First-principles data

r2SCAN+rVV10 run on clean m-HfO2(-111), W atom (bonded to 6 C) of intact adsorbed W(CO)6, areal coverage of 0.76 per square nanometer finished: minimum bond distance r_min(W–C) = 1.96 Å, max. W-C bond distance = 2.20 Å, height relative to the topmost heavy atom of the surface before adsorption = 2.8 Å
HSE06 on r2SCAN+rVV10 geometries run on free-standing (101) slab of polar orthorhombic (Pca21) ZrO2 with 8 cation layers, polarization along c, 2 F⁻ adsorbed on the positive surface and 2 O replaced by F on the negative surface per 37 Å² cell (remark: not checked against measurements; includes the effect of the field from its faces' net charge; the bare film is only metastable) finished: formation energy per surface charge pair from the bare film and HF, with H2O as byproduct (negative values are favorable) = -2.806 eV
DFT-r2SCAN run on 4H-SiC (P63mc) with Zn on 2.78% of the C sites (1.3×10²¹ cm⁻³), periodic array of neutral dopants, site beside 4 Si (hexagonal), at the undoped r2SCAN lattice, site symmetry 3m, no spin-orbit coupling (remark: not checked against measurements; another form is close in energy, and other methods may prefer it) finished: theoretical band centre of the Zn p gap band above the VBM = 1.54 eV, theoretical onset of the Zn p impurity band in the band gap, measured from the valence band top = 1.05 eV, theoretical top of the Zn p level in the gap, above the valence band edge = 2.19 eV, occupation of the in-gap Zn p state = 69 %, Zn p gap level, fraction on Zn = 29 %
DD-r2SCAN run on β-Si3N4, titanium at the silicon position paired with a nitrogen vacancy defect (Ti_Si–Vac_N), 3-fold Si-coordinated N site, mean distance 1.74 Å, total magnetic moment 1 μB for q = -2 and 2 μB for q = -3 (remark: the spin is unsure; such values missed their lab check) finished: vertical emission energy for recombination of a conduction band electron with the defect in charge state -2 = 0.19 eV, vertical photoionization energy for electron emission from charge state -3 = 1.54 eV, photon energy of vertical emission on hole capture at charge -3, if radiative = 5.41 eV, vertical excitation energy from the VBM to the defect level, initial charge state -2 = 6.76 eV
rev-vdW-DF2 run on reaction MoCl5* + Si* → MoCl4* + SiCl* on Mo/Si-terminated tetragonal MoSi2(110) (remark: this method puts whole depositions too far uphill) finished: reaction energy for separately adsorbed reactants and products = -0.11 eV
DFT-r2SCAN run on 4H-SiC, nitrogen at the carbon position paired with oxygen at the carbon position (N_C–O_C), 4H polytype, charge -1, C1 symmetry, local vibrational mode: the highest of 2, an asymmetric Si-O-Si stretch finished: harmonic ¹⁶O → ¹⁸O isotope shift for the defect O atom = -30.9 cm-1, Δω (¹²C → ¹³C), harmonic, at a nearby C = -7.0 cm-1
DFT-HSE06 run on zinc-blende InP (space group F-43m), Si on P's site, charge 0, spin 1/2, about Cs symmetry, nucleus: In with 4 P at 2.56 to 2.57 Å, 6.47 Å from the atom with the most spin, mean of 2 alike (remark: sensitive to the k-mesh; the isotropic part lacks core polarization) finished: Fermi contact hyperfine parameter a of ¹¹⁵In = -26.1 MHz, ¹¹⁵In anisotropic HF coupling A_aniso (A∥ = A_iso + 2A_aniso) = 7.37 MHz
RPBE//r2SCAN+rVV10 run on sixfold-coordinated site on the α-AlF3 (01-12) surface, reaction Al* + 3 F* + 3 CH3SH(g) → Al vacancy + Al(SCH3)3(g) + 3 HF(g) at a top Al atom (originally bonded to 6 F), 1.92 nm² surface cell (remark: r2SCAN+rVV10 missed its lab check on which materials etch) finished: overall reaction energy, normalized per atom removed = 5.54 eV